Simulation summary

Compound & System & Theory & Remark & Mean length of the bonds involved in the stretch [angstrom] & Cartesian IFC between the bonded atoms in the bond direction [eV/Å²] \\
\hline
SiO$_2$ (amorphous, surface OH: 4.1 nm⁻²) & band of the O-H stretch of OH bonded to Si (2 modes per cell) at the reacting site before the step O-H* + Si(nPr)(OMe)3 → O-Si(nPr)(OMe)2* + MeOH, cell covering 1.5 square nanometres & r2SCAN+rVV10 & one small patch, and a learned potential made the glass & 0.959 & 50.8 \\